transition-state theory with Eckart tunneling on ωB97M-V//ωB97X-D3(BJ) gives the gas-phase proton-transfer reaction Ti(NH2)Br3 + NH3 → Ti(NH2)2Br2 + HBr (remark: this method missed its lab check on rates) a log10 of the reaction efficiency k/k_coll at 100 °C in the high-pressure limit of -12.7, a log10 of the reaction efficiency k/k_coll at 200 °C in the high-pressure limit of -11.1, a log10 of the reaction efficiency k/k_coll at 300 °C in the high-pressure limit of -10.0 and a log10 of the reaction efficiency k/k_coll at 400 °C in the high-pressure limit of -9.2. transition-state theory with Eckart tunneling on ωB97M-V//ωB97X-D3(BJ) gives the gas-phase oxidative addition Ir(CH2CHCH2)(CO)3 + HI → IrH(CH2CHCH2)I(CO)3 (remark: this method missed its lab check on rates; part of the path wasn't followed, so the barrier may be higher; may be far slower at low pressure) a log10 of the reaction efficiency k/k_coll at 100 °C in the high-pressure limit of -10.3, a log10 of the reaction efficiency k/k_coll at 200 °C in the high-pressure limit of -8.9, a log10 of the reaction efficiency k/k_coll at 300 °C in the high-pressure limit of -8.0 and a log10 of the reaction efficiency k/k_coll at 400 °C in the high-pressure limit of -7.4. transition-state theory with Eckart tunneling on ωB97M-V//ωB97X-D3(BJ) gives the gas-phase protolysis WO(OH)2F2 + H2O → WO(OH)3F + HF (remark: this method missed its lab check on rates) a log10 of the reaction efficiency k/k_coll at 100 °C in the high-pressure limit of -5.7, a log10 of the reaction efficiency k/k_coll at 200 °C in the high-pressure limit of -5.6, a log10 of the reaction efficiency k/k_coll at 300 °C in the high-pressure limit of -5.5 and a log10 of the reaction efficiency k/k_coll at 400 °C in the high-pressure limit of -5.4. transition-state theory with Eckart tunneling on ωB97M-V//ωB97X-D3(BJ) predicts that the gas-phase ligand exchange AlF3 + Si(CH3)3(N(CH3)2) → Al(N(CH3)2)F2 + SiF(CH3)3 (remark: not checked against measurements; overstated, as the saddle lies below the reactants; the pair may be trapped as a complex) has a log10 of the reaction efficiency k/k_coll at 100 °C in the high-pressure limit of -0.1, a log10 of the reaction efficiency k/k_coll at 200 °C in the high-pressure limit of -1.1, a log10 of the reaction efficiency k/k_coll at 300 °C in the high-pressure limit of -2.0 and a log10 of the reaction efficiency k/k_coll at 400 °C in the high-pressure limit of -2.6. transition-state theory with Eckart tunneling on ωB97M-V//ωB97X-D3(BJ) gives the exchange reaction AlH(CH3)2(g) + SiCl(CH3)3(g) → AlH(CH3)Cl(g) + Si(CH3)4(g) (remark: not checked against measurements) a log10 of the reaction efficiency k/k_coll at 100 °C in the high-pressure limit of -18.2, a log10 of the reaction efficiency k/k_coll at 200 °C in the high-pressure limit of -15.7, a log10 of the reaction efficiency k/k_coll at 300 °C in the high-pressure limit of -14.0 and a log10 of the reaction efficiency k/k_coll at 400 °C in the high-pressure limit of -12.8. transition-state theory with Eckart tunneling on ωB97M-V//ωB97X-D3(BJ) gives the gas-phase oxidative addition Ir(MeCp) + H2S → IrH(MeCp)(SH) (remark: this method missed its lab check on rates; in ωB97M-V at 300 °C it's limited by collisions, so only an upper bound; needs a change of spin, so may be far slower; overstated, as the saddle lies below the reactants; may be far slower at low pressure; strong spin-orbit coupling is left out) a decadic logarithm of the limiting high-pressure reaction probability per collision for the S = 1 pathway at 100 °C of 0.0, a decadic logarithm of the limiting high-pressure reaction probability per collision for the S = 1 pathway at 200 °C of 0.0, a decadic logarithm of the limiting high-pressure reaction probability per collision for the S = 1 pathway at 300 °C of 0.0 and a decadic logarithm of the limiting high-pressure reaction probability per collision for the S = 1 pathway at 400 °C of 0.0. transition-state theory with Eckart tunneling on ωB97M-V//ωB97X-D3(BJ) gives the vapor-phase protonolysis of Ir(acac)(CO)2 with CH3SH, yielding Ir(CH3S)(CO)2 + 4-hydroxypent-3-en-2-one (Hacac: acetylacetone (enol), acac: acetylacetonate) (remark: this method missed its lab check on rates; in ωB97M-V at 300 °C it's limited by the products' separation, so only an upper bound; part of the path wasn't followed, so the barrier may be higher) a log10 of the reaction efficiency k/k_coll at 100 °C in the high-pressure limit of -12.8, a log10 of the reaction efficiency k/k_coll at 200 °C in the high-pressure limit of -9.9, a log10 of the reaction efficiency k/k_coll at 300 °C in the high-pressure limit of -8.3 and a log10 of the reaction efficiency k/k_coll at 400 °C in the high-pressure limit of -7.5. transition-state theory with Eckart tunneling on ωB97M-V//ωB97X-D3(BJ) gives the gas-phase reaction Al(CH3CH(CH3)O)(CH3)2 + SiCl(OSiH3)3 → Al(CH3CH(CH3)O)(CH3)Cl + Si(CH3)(OSiH3)3 (second reactant: a molecular model of a chloride; surface modeled: silica) (remark: not checked against measurements; the pair has a much lower bound form, so the molecule may stay on the site instead; another of the model's groups binds in the highest saddle, which may lie too low) a log10 of the reaction efficiency k/k_coll at 100 °C in the high-pressure limit of -16.0, a log10 of the reaction efficiency k/k_coll at 200 °C in the high-pressure limit of -14.6, a log10 of the reaction efficiency k/k_coll at 300 °C in the high-pressure limit of -13.5 and a log10 of the reaction efficiency k/k_coll at 400 °C in the high-pressure limit of -12.8.